{"formula": "potassium tungstate", "sg": "C2/m", "xc": "phonons at Γ and the response to a field (r²SCAN+U)", "static permittivity, as AMSET was given it": 7.2, "polar phonon's effective energy [meV]": 27}
{"formula": "KPrTe4", "sg": "P4/nbm", "xc": "r2SCAN meta-GGA", "bulk modulus [GPa]": 27}
{"formula": "Ca2ZrO4", "sg": "Pbam", "case": "bands: hse06, direction: fastest, kelvin: 300, field: 300, length: 50, mass: 1.0", "xc": "ensemble Monte Carlo (on r²SCAN's valleys corrected by HSE06, with an input set by hand)", "remark": "with an input chosen by hand", "maximum drift velocity of electrons [10⁷ cm/s]": 0.91, "field at which electrons reach 90% of their maximum velocity [kV/cm]": 2200, "fall of the electrons' velocity between the field of its maximum and twice that field [%]": 6, "drift velocity of electrons at 300 kV/cm [10⁷ cm/s]": 0.34, "mean energy of electrons at 300 kV/cm [eV]": 0.046, "mean velocity of electrons over their first 50 nm at 300 kV/cm [10⁷ cm/s]": 0.334}
{"formula": "AgCd2GaSe2S2", "sg": "Cm", "case": "temperature: 600, carriers: electrons, doping: 19", "xc": "phonons at Γ and the response to a field (r²SCAN+rVV10)", "static permittivity, as AMSET was given it": 10.8, "polar phonon's effective energy [meV]": 25}
{"formula": "Cu2CdGeTe2S2", "sg": "C2", "xc": "AMSET without the carriers' screening of phonons (r²SCAN's bands fitted to HSE06's, with spin-orbit coupling)", "mobility of electrons at 600 K by AMSET [cm²/(V s)]": 324, "peak power factor with electrons at 600 K by AMSET [μW/(cm K²)]": 12.0, "Seebeck coefficient with 10¹⁹ electrons per cm³ at 600 K by AMSET [μV/K]": -179, "peak figure of merit with electrons at 600 K for an assumed lattice": 0.42, "mobility of electrons at 600 K by AMSET along the second-best axis [cm²/(V s)]": 323, "rate at which polar phonons scatter electrons in the pure crystal at 600 K [per ps]": 28.1}
{"formula": "Sb4Te3Se3", "sg": "Cm", "xc": "r²SCAN+rVV10", "bulk modulus [GPa]": 32}
{"formula": "GaAlO3", "sg": "R32", "xc": "r2SCAN meta-GGA", "lattice thermal conductivity along a at 300 K by the Boltzmann equation in r2SCAN [W/(m K)]": 14.28, "lattice thermal conductivity along b at 300 K by the Boltzmann equation in r2SCAN [W/(m K)]": 14.28, "lattice thermal conductivity along c at 300 K by the Boltzmann equation in r2SCAN [W/(m K)]": 15.73, "free path beyond which half of the heat is carried at 300 K by the Boltzmann equation in r2SCAN [nm]": 63.3, "mean lattice thermal conductivity with one isotope of each element at 300 K by the Boltzmann equation in r2SCAN [W/(m K)]": 14.87, "share of the heat-carrying phonons' scattering that is by four-phonon collisions at 300 K by the Boltzmann equation in r2SCAN [%]": 3.2}
{"formula": "Bi2GeO5", "sg": "Cmc2_1", "expt.": "Bi2GeO5 (orthorhombic, Cmc21): optical gap 3.35 eV (powder, nanostructure, from absorption edge near 370 nm, nanosheet microflowers, UV-vis diffuse reflectance)", "xc": "HSE06 hybrid DFT", "calculated least direct gap [eV]": 3.87, "calculated band gap with spin-orbit coupling [eV]": 3.59, "density [g/cm³]": 7.96, "energy above competing phases [meV/atom]": 20}
{"formula": "nickel sulfate", "sg": "Cmcm", "case": "temperature: 300", "xc": "Boltzmann equation in the hybrid HSE06", "remark": "without scattering by spins", "mean lattice thermal conductivity at 300 K by the Boltzmann equation in HSE06 [W/(m K)]": 7.85, "lattice thermal conductivity in its worst direction at 300 K by the Boltzmann equation in HSE06 [W/(m K)]": 6.56, "ratio of the best direction's lattice thermal conductivity to the worst's at 300 K by the Boltzmann equation in HSE06": 1.43}
{"formula": "Ba2CaRhV2F14", "sg": "C2/c", "xc": "r²SCAN+U", "volume [Å³/atom]": 14.0}
{"formula": "Al2Te2O5(TeO3)2", "sg": "P1", "case": "(010) surface plane", "xc": "r2SCAN meta-GGA", "remark": "may be polar", "surface energy [J/m2]": 0.50}
{"formula": "NiSb2O4", "sg": "P4_2/mbc", "xc": "r²SCAN+U with independent particles and r²SCAN+U's gap, at long wavelengths", "long-wave birefringence by independent particles": 0.044, "long-wave refractive index by independent particles": 2.22}
{"formula": "La2Si3O9", "sg": "P6_3/m", "xc": "r2SCAN meta-GGA", "lattice thermal conductivity in its best direction at 300 K by the Boltzmann equation in r2SCAN [W/(m K)]": 3.12}
{"formula": "Hf3Nb2Ga3", "sg": "P6_3/mcm", "xc": "r²SCAN, for the best-conducting or the mean polarisation", "remark": "above a zero of ε1 at 0.36 eV that is too damped to count", "energy of the lowest plasmon for the best-conducting or the mean polarisation [eV]": 18.35}
{"formula": "LuBi2O4Br", "sg": "P4/mmm", "xc": "r²SCAN+rVV10", "shear modulus [GPa]": 47, "Young's modulus [GPa]": 118}
{"formula": "Tc2MnGe", "sg": "Fm-3m", "xc": "DFT (PBEsol)", "largest spin polarisation along any direction of a current that phonons alone scatter [%]": 0.00, "size of the mean spin polarisation of a current that phonons alone scatter [%]": 0.00, "phonon-limited resistivity at 300 K along the best direction [μΩ cm]": 17.18}